First-principles data

MACE-MPA-0 (machine-learned potential) gives LuAuSi in P6₃mc an elastic tensor component C44 of 70.94 GPa, a Poisson's ratio νH in the Hill approximation of 0.278, a polycrystalline longitudinal elastic wave velocity vl of 3.751 km s⁻¹, a speed of sound (shear waves, polycrystal) of 2.079 km s⁻¹ and a Debye characteristic temperature from elastic data of 258.3 K.

MACE-MPA-0 (machine-learned potential) predicts that TaMnRu₂ in P4/mmm has an elastic tensor component C44 of 137.2 GPa, a Poisson's ratio νH in the Hill approximation of 0.306, a polycrystalline longitudinal elastic wave velocity vl of 5.659 km s⁻¹, a speed of sound (shear waves, polycrystal) of 2.994 km s⁻¹ and a Debye characteristic temperature from elastic data of 406.1 K.

EAM (force field) gives Mo2Ni in I4/mcm an elastic tensor component C44 of 131.2 GPa, a Poisson's ratio νH in the Hill approximation of 0.280, a polycrystalline longitudinal elastic wave velocity vl of 6.548 km s⁻¹, a speed of sound (shear waves, polycrystal) of 3.620 km s⁻¹ and a Debye characteristic temperature from elastic data of 496.0 K.

PET-OMat-S (machine-learned potential) gives CsBiIn₂Br₆ in R3 an elastic tensor component C44 of 3.61 GPa and a Poisson's ratio νH in the Hill approximation of 0.416.

PET-OMAD-S+D3(BJ) (machine-learned potential) gives GaAl4P5 in R3m an elastic tensor component C44 of 37.58 GPa, a Poisson's ratio νH in the Hill approximation of 0.287, a Vickers hardness predicted by an empirical model of 6.509 GPa, a polycrystalline longitudinal elastic wave velocity vl of 7.214 km s⁻¹, a speed of sound (shear waves, polycrystal) of 3.940 km s⁻¹ and a Debye characteristic temperature from elastic data of 482.9 K.

PET-OMAD-S (machine-learned potential) predicts that RbZnInBr6 in P312 has an elastic tensor component C44 of 5.98 GPa, a Poisson's ratio νH in the Hill approximation of 0.311, a polycrystalline longitudinal elastic wave velocity vl of 2.511 km s⁻¹, a speed of sound (shear waves, polycrystal) of 1.316 km s⁻¹ and a Debye characteristic temperature from elastic data of 135.0 K.

PET-OMAD-S (machine-learned potential) gives Hg₃SnSeTe₃ in P4/mmm an elastic tensor component C44 of 12.96 GPa, a Poisson's ratio νH in the Hill approximation of 0.347, a polycrystalline longitudinal elastic wave velocity vl of 2.921 km s⁻¹, a speed of sound (shear waves, polycrystal) of 1.414 km s⁻¹ and a Debye characteristic temperature from elastic data of 158.0 K.

PET-OMat-S (machine-learned potential) gives Y₂MoAl₃ in R3̄m an elastic tensor component C44 of 57.73 GPa, a Poisson's ratio νH in the Hill approximation of 0.268, a polycrystalline longitudinal elastic wave velocity vl of 5.602 km s⁻¹, a speed of sound (shear waves, polycrystal) of 3.152 km s⁻¹ and a Debye characteristic temperature from elastic data of 383.4 K.

PET-MAD-S 1.6 (machine-learned potential) gives YTeF in P6₃mc an elastic tensor component C44 of 13.86 GPa, a Poisson's ratio νH in the Hill approximation of 0.323, a polycrystalline longitudinal elastic wave velocity vl of 4.241 km s⁻¹, a speed of sound (shear waves, polycrystal) of 2.168 km s⁻¹ and a Debye characteristic temperature from elastic data of 249.8 K.

MACE-MPA-0 (machine-learned potential) predicts that Al₂BPAs₂ in P3m1 has an elastic tensor component C44 of 32.73 GPa, a Poisson's ratio νH in the Hill approximation of 0.357, a Vickers hardness predicted by an empirical model of 4.059 GPa, a polycrystalline longitudinal elastic wave velocity vl of 5.881 km s⁻¹, a speed of sound (shear waves, polycrystal) of 2.776 km s⁻¹ and a Debye characteristic temperature from elastic data of 345.6 K.

MACE-MPA-0+D3(BJ) (machine-learned potential) gives CaMg₂Se₃ in P3̄m1 an elastic tensor component C44 of 45.55 GPa, a Poisson's ratio νH in the Hill approximation of 0.227, a polycrystalline longitudinal elastic wave velocity vl of 5.335 km s⁻¹, a speed of sound (shear waves, polycrystal) of 3.172 km s⁻¹ and a Debye characteristic temperature from elastic data of 375.3 K.

PET-OMat-S (machine-learned potential) predicts that NaGaS2 in P-3m1 has an elastic tensor component C44 of 20.16 GPa, a Poisson's ratio νH in the Hill approximation of 0.293, a polycrystalline longitudinal elastic wave velocity vl of 5.066 km s⁻¹, a speed of sound (shear waves, polycrystal) of 2.740 km s⁻¹ and a Debye characteristic temperature from elastic data of 340.3 K.

HSE gives TiNiCuAl in F4̄3m an elastic tensor component C44 of 108.1 GPa, a Poisson's ratio νH in the Hill approximation of 0.306, a polycrystalline longitudinal elastic wave velocity vl of 6.362 km s⁻¹, a speed of sound (shear waves, polycrystal) of 3.366 km s⁻¹ and a Debye characteristic temperature from elastic data of 477.0 K.

PET-MAD-S 1.6 (machine-learned potential) gives Cu₂MgGeTe₄ in I4̄ an elastic tensor component C44 of 26.51 GPa, a Poisson's ratio νH in the Hill approximation of 0.327, a polycrystalline longitudinal elastic wave velocity vl of 3.705 km s⁻¹, a speed of sound (shear waves, polycrystal) of 1.878 km s⁻¹ and a Debye characteristic temperature from elastic data of 205.2 K.

PET-MAD-S 1.6 (machine-learned potential) predicts that Y₂GaTe in R3̄m has an elastic tensor component C44 of 51.77 GPa, a Poisson's ratio νH in the Hill approximation of 0.330, a polycrystalline longitudinal elastic wave velocity vl of 3.968 km s⁻¹, a speed of sound (shear waves, polycrystal) of 1.998 km s⁻¹ and a Debye characteristic temperature from elastic data of 219.7 K.

PET-OMAD-S (machine-learned potential) gives BaPdGaSi2 in I4mm an elastic tensor component C44 of 46.53 GPa, a Poisson's ratio νH in the Hill approximation of 0.279, a polycrystalline longitudinal elastic wave velocity vl of 4.545 km s⁻¹, a speed of sound (shear waves, polycrystal) of 2.516 km s⁻¹ and a Debye characteristic temperature from elastic data of 306.8 K.

SevenNet-l3i5+D3(BJ) (machine-learned potential) gives In5PAs4 in I-4m2 an elastic tensor component C44 of 27.34 GPa, a Poisson's ratio νH in the Hill approximation of 0.321, a Vickers hardness predicted by an empirical model of 3.415 GPa, a polycrystalline longitudinal elastic wave velocity vl of 3.995 km s⁻¹, a speed of sound (shear waves, polycrystal) of 2.053 km s⁻¹ and a Debye characteristic temperature from elastic data of 225.4 K.

rev-vdW-DF2 gives CdGa₂SnAs₄ in I4̄2m an elastic tensor component C44 of 35.67 GPa, a maximum zone-centre vibrational frequency of the computational cell of 227.9 cm^-1, a Poisson's ratio νH in the Hill approximation of 0.278, a polycrystalline longitudinal elastic wave velocity vl of 4.151 km s⁻¹, a speed of sound (shear waves, polycrystal) of 2.301 km s⁻¹ and a Debye characteristic temperature from elastic data of 255.5 K.

GGA-PBEsol gives CuHg2AlSe4 in I-42m an elastic tensor component C44 of 27.56 GPa, a Poisson's ratio νH in the Hill approximation of 0.353, a polycrystalline longitudinal elastic wave velocity vl of 3.585 km s⁻¹, a speed of sound (shear waves, polycrystal) of 1.707 km s⁻¹ and a Debye characteristic temperature from elastic data of 196.1 K.

MACE-MPA-0 (machine-learned potential) predicts that LaTaAsO in P4/nmm has an elastic tensor component C44 of 44.07 GPa and a Poisson's ratio νH in the Hill approximation of 0.348.

MACE-MPA-0 (machine-learned potential) gives Ag₂ZnSiTe₄ in I4̄2m an elastic tensor component C44 of 15.98 GPa, a Poisson's ratio νH in the Hill approximation of 0.357, a polycrystalline longitudinal elastic wave velocity vl of 3.168 km s⁻¹, a speed of sound (shear waves, polycrystal) of 1.495 km s⁻¹ and a Debye characteristic temperature from elastic data of 159.4 K.

SevenNet-l3i5 (machine-learned potential) gives MgRh₂CuB in P4/mmm an elastic tensor component C44 of 25.96 GPa, a Poisson's ratio νH in the Hill approximation of 0.355, a polycrystalline longitudinal elastic wave velocity vl of 5.559 km s⁻¹, a speed of sound (shear waves, polycrystal) of 2.634 km s⁻¹ and a Debye characteristic temperature from elastic data of 371.6 K.

PET-OMAD-S (machine-learned potential) predicts that Y3PdZn2 in P-3m1 has an elastic tensor component C44 of 28.73 GPa, a Poisson's ratio νH in the Hill approximation of 0.317, a polycrystalline longitudinal elastic wave velocity vl of 4.160 km s⁻¹, a speed of sound (shear waves, polycrystal) of 2.152 km s⁻¹ and a Debye characteristic temperature from elastic data of 258.4 K.

GGA-PBEsol gives PtS in P4₂/mmc an elastic tensor component C44 of 28.55 GPa, a Poisson's ratio νH in the Hill approximation of 0.395, a polycrystalline longitudinal elastic wave velocity vl of 4.344 km s⁻¹, a speed of sound (shear waves, polycrystal) of 1.812 km s⁻¹ and a Debye characteristic temperature from elastic data of 231.6 K.